{"compound": "reaction RuCp2* + O* → Ru(cyclo[CCHCHCHCH])(Cp)* + OH* on Ru(0001)", "method": "optB88-vdW//rev-vdW-DF2", "remark": "this method puts whole depositions too far uphill", "reaction energy (each species adsorbed separately) [eV]": -1.68}
{"compound": "clean (110) facet of Mo", "system": "reaction Mo(PhEt)2 → C16H19Mo* + H* (by C-H scission; Mo(PhEt)2 = bis(ethylbenzene)molybdenum) at a full inhibitor layer of ethanol (bound by EtOH → C2H5O* + ½ H2; 5.9 per nm²), less one molecule per cell,, supercell area of 1.54 nm²", "method": "optB88-vdW//r2SCAN+rVV10", "remark": "not checked against measurements; the inhibitors move aside, over an unknown barrier; the reference layer relaxed to a lower form", "reaction energy (from the separated reactants to the adsorbed products) [eV]": -0.83}
{"compound": "amorphous SiO2 with 4.1 OH/nm²", "system": "reaction [C2H3O2]* + Hf(MeCp)2Me2 → Me* + [C2H3O2]Hf(MeCp)2Me (Hf(MeCp)2Me2 = dimethylbis(methylcyclopentadienyl)hafnium) at a full inhibitor layer of acetic acid (bound by AcOH + OH* → C2H3O2* + H2O; 3.4 per nm²), less one molecule per cell,, supercell area of 1.45 nm²", "method": "r2SCAN+rVV10", "remark": "not checked against measurements; one patch of a glass that a learned potential made; the slab has a lower form", "reaction energy (from the separated reactants to the adsorbed products) [eV]": -1.66, "reaction energy (from the separated reactants to the separated products) [eV]": -0.69}
{"compound": "clean (111) facet of Cu", "system": "reaction [C4H9S]* + Hf(MeCp)2Me(OMe) → Me* + [C4H9S]Hf(MeCp)2(OMe)* (Hf(MeCp)2Me(OMe) = methoxo(methyl)bis(methylcyclopentadienyl)hafnium) at a full inhibitor layer of butanethiol (bound by BuSH → C4H9S* + ½ H2; 6.1 per nm²), supercell area of 1.48 nm²", "method": "r2SCAN+rVV10", "remark": "not checked against measurements; a product has no bond to the surface, and might desorb; a surface atom is drawn up, over an unknown barrier", "reaction energy (from the separated reactants to the adsorbed products) [eV]": 1.35}
{"compound": "CCHCHC(C)CHC* → CCHCHCCHC* + C* on Ir(111)", "method": "r2SCAN+rVV10//rev-vdW-DF2", "remark": "not checked against measurements", "reaction energy (each species adsorbed separately) [eV]": -0.01}